crystal; case; theory; remark; result
gas-phase reaction Ru(C2H5)Cp(CO) + B(OH)(OSiH3)2 → RuH(OB(OSiH3)2)(C2H5)Cp(CO); "second reactant: a molecular model of boron's hydroxyl; surface modeled: silica"; transition-state theory with Eckart tunneling on ωB97M-V//ωB97X-D3(BJ); not checked against measurements; "high-pressure-limit log₁₀(reaction efficiency per collision) at 100 °C -18.1; high-pressure-limit log₁₀(reaction efficiency per collision) at 200 °C -15.7; high-pressure-limit log₁₀(reaction efficiency per collision) at 300 °C -14.2; high-pressure-limit log₁₀(reaction efficiency per collision) at 400 °C -13.1"
disordered RuO2 adlayer on Ru(0001) with surface OH coverage of 3.8 per nm² (model of native RuOx on Ru); reaction O-H* + WF6 → O-WF5* + HF, 1.57 nm² cell, gas at 10 Pa; transition-state theory on r2SCAN+rVV10; "this method missed its lab check on sticking probabilities; a lower path may exist; one patch of a glass that a learned potential made; with estimated vibrations"; log10 of the fraction of impinging molecules that react at 250 °C -2.8
gas-phase reaction SiCl3(CH2CH2CH3) + Si(NH2)4 → Si(NH2)3(NHSiCl2(CH2CH2CH3)) + HCl; "second reactant: a molecular model of an amino group; surface modeled: silicon nitride"; transition-state theory with Eckart tunneling on ωB97M-V//ωB97X-D3(BJ); not checked against measurements; "high-pressure-limit log₁₀(reaction efficiency per collision) at 100 °C -9.9; high-pressure-limit log₁₀(reaction efficiency per collision) at 200 °C -9.2; high-pressure-limit log₁₀(reaction efficiency per collision) at 300 °C -8.8; high-pressure-limit log₁₀(reaction efficiency per collision) at 400 °C -8.4"
the gas-phase oxidative addition NbCp(CO)3 + H2 → NbH2Cp(CO)3; -; transition-state theory with Eckart tunneling on ωB97M-V//ωB97X-D3(BJ); "this method missed its lab check on rates; in ωB97M-V at 300 °C it's limited by collisions, so only an upper bound; overstated, as the saddle lies below the reactants; may be far slower at low pressure"; "high-pressure-limit log₁₀(reaction efficiency per collision) at 100 °C 0.0; high-pressure-limit log₁₀(reaction efficiency per collision) at 200 °C 0.0; high-pressure-limit log₁₀(reaction efficiency per collision) at 300 °C 0.0; high-pressure-limit log₁₀(reaction efficiency per collision) at 400 °C 0.0"